First-principles data

Compound & Space group & Case & Functional & Ionization energy [eV] \\
\hline
O8P2SnSr(311) surface & C2/c & - & DFT-r2SCAN & 7.53 \\
AlAsSZn(010) surface & Pmn21 & - & DFT-r2SCAN & 5.28 \\
icosahedral boron arsenide (B6As) & - & (10-11) surface & r²SCAN+rVV10 & 5.94 \\
Ag2GeHgS3Se(010) surface & Pmn21 & - & DFT-r2SCAN & 5.48 \\
ordered Hg0.8Zn0.2Se(11-20) surface & R3m & - & r²SCAN+rVV10 & 5.58 \\
cesium lithium chromate(011) surface & P21/c & non-spin-polarized & DFT-r2SCAN & 6.34 \\
Ba2S3 & I41md & (100) surface & DFT-r2SCAN & 4.23 \\
CaHfN2(10-14) surface & R-3m & - & r²SCAN+rVV10 & 3.46 \\